Computed values

## Si dangling bond (backed by three O) with added S near the interface of SiO2 on Si(001), 3.1 Å into the a-SiO2 from interface 1
DFT-HSE06 results
remark: one site in one model
total spin magnetic moment (q = -1): 0.00 Bohr magnetons
length of the shortest bond formed by the S atom, with Si, charge state -1: 2.001 Å
Q(S) from IAO analysis, charge state -1: -0.72 e

## a regular C-C bond with added 2 F near the interface of SiO2 on the polar faces of 4H-SiC (model 4), 1.1 Å into the 4H-SiC from interface 1, the Si face, (0001), of 4H-SiC against SiO2
DFT-HSE06 results
remark: one site in one model; the passivant doesn't stay bonded at the defect; the defect moves or rebonds away from this site
total spin magnetic moment (q = +1): 1 Bohr magnetons
Hirshfeld spin population of the most spin-polarized atom, C, charge state +1: 0.52 Bohr magnetons

## an O vacancy near the interface of amorphous SiO2 on amorphous InGaZnO4, 0.1 Å into the amorphous SiO2 from interface 2, at a site bonded to 2 In + 1 Si
DFT-HSE06 results
remark: one site in one model
total spin magnetic moment (q = 0): 0.00 Bohr magnetons
shortest distance between neighbouring atoms across the vacancy, Si-In, charge state 0: 2.78 Å

## In on Al's site near the interface of amorphous Al2O3 on amorphous InGaZnO4, 5.1 Å into the amorphous Al2O3 from interface 1, at a site bonded to 5 O
DFT-HSE06 results
remark: one site in one model
total spin magnetic moment (q = 0): 0.00 Bohr magnetons
length of the shortest bond formed by the In atom, with O, charge state 0: 2.007 Å
Q(In) from IAO analysis, charge state 0: 1.30 e

## V_O + H near the interface of a-HfO2 on a-In3GaZn2O8, 1.2 Å into the a-In3GaZn2O8 from interface 1
DFT-HSE06 results
remark: one site in one model; the passivant doesn't stay bonded at the defect; its depth differs with its charge
total spin magnetic moment (q = +3): 0.00 Bohr magnetons
length of the shortest bond formed by the H atom, with O, charge state +3: 0.985 Å
Q(H) from IAO analysis, charge state +3: 0.38 e

## Ti on Mo's site beside O on S's site in free-standing monolayer 2H-MoS2
DFT-HSE06 results
remark: may be a broken-symmetry spin state; such sites, shapes and spins missed their lab check
M_tot (spin only, q = 0): 0.0 Bohr magnetons